Relaxed structures from a DFT study of the reaction O-H* + AlMe3 → O-AlMe2* + CH4 (first ligand exchange) on Si(111), with one OH on each top Si atom

They can include metastable forms, forms that only their symmetry keeps from distorting, and reference structures, such as a clean host or a free molecule. Many lattices were held, and may come from another functional. Learned potentials proposed many of the starting structures, and made any amorphous part.

A slab (1 Al, 2 C, 23 H, 9 O and 54 Si atoms), relaxed in r2SCAN+rVV10 with the first 27 atoms held:
89
Lattice="11.531 0 0 -5.7655 9.9861 0 0 0 27.5" pbc="T T F"
H 1.922 1.11 6
H 5.765 1.11 6
H 9.609 1.11 6
H 0 4.439 6
H 3.843 4.439 6
H 7.687 4.439 6
H -1.922 7.767 6
H 1.922 7.767 6
H 5.765 7.767 6
Si 1.922 1.11 7.495
Si 5.765 1.11 7.495
Si 9.609 1.11 7.495
Si 0 4.438 7.495
Si 3.844 4.438 7.495
Si 7.687 4.438 7.495
Si -1.922 7.767 7.495
Si 1.922 7.767 7.495
Si 5.766 7.767 7.495
Si 0 0 8.28
Si 3.844 0 8.28
Si 7.687 0 8.28
Si -1.922 3.329 8.28
Si 1.922 3.329 8.28
Si 5.766 3.329 8.28
Si -3.844 6.657 8.28
Si 0 6.657 8.28
Si 3.844 6.657 8.28
Si 7.717 0.004 10.649
Si 11.526 0.001 10.635
Si 1.91 3.333 10.616
Si 5.776 3.312 10.613
Si 9.602 3.335 10.633
Si 0.005 6.659 10.633
Si 3.835 6.67 10.628
Si 7.681 6.663 10.626
Si -1.916 9.961 10.609
Si 3.837 2.2 11.318
Si -0.007 2.225 11.412
Si 1.926 5.544 11.421
Si 5.751 5.532 11.359
Si -1.929 5.556 11.411
Si -3.845 8.883 11.414
Si 0.023 8.884 11.402
Si 7.692 2.227 11.461
Si 3.865 8.87 11.486
Si 3.826 2.16 13.627
Si 5.69 5.545 13.688
Si 0.042 8.871 13.748
Si -0.011 2.224 13.765
Si 7.671 2.236 13.848
Si 1.921 5.523 13.78
Si -1.934 5.57 13.767
Si -3.844 8.869 13.766
Si 3.893 8.859 13.876
Si 1.923 1.109 14.508
Si 5.718 1.099 14.519
Si 3.829 4.321 14.475
Si -0.022 4.438 14.549
Si 7.616 4.517 14.493
Si -1.894 7.795 14.517
Si 9.611 1.127 14.591
Si 1.941 7.735 14.567
Si 5.84 7.691 14.618
O 3.874 3.92 16.098
O 5.562 1.049 16.18
O 1.992 1.125 16.178
O -0.047 4.387 16.218
O 7.437 4.79 16.223
O 6.082 7.425 16.199
O 1.86 7.56 16.226
O -1.841 7.7 16.175
O 9.58 1.224 16.258
H 2.259 1.978 16.547
H 5.183 1.855 16.556
H 0.126 5.234 16.65
H 10.433 1.128 16.696
H 8.2 4.477 16.734
H 1.842 8.374 16.741
H -1.977 8.523 16.659
H 4.072 4.609 16.751
Al 6.576 6.21 17.359
H 4.005 5.87 17.954
H -2.462 6.414 18.154
C 4.986 5.549 18.333
H 4.943 4.481 18.574
C -3.46 6.507 18.589
H -3.513 7.512 19.027
H 5.066 6.052 19.307
H 8.005 5.81 19.435
